DFT results

amorphous SiO2 with 4.1 OH per nm², intact adsorbed Si2Cl6, coverage 0.69 per nm² | r2SCAN on r2SCAN+rVV10 geometries (remark: one small patch, and a learned potential made the glass; the surface is metastable, as it has a lower form) | change in vacuum level on adsorption (after minus before): -0.04 eV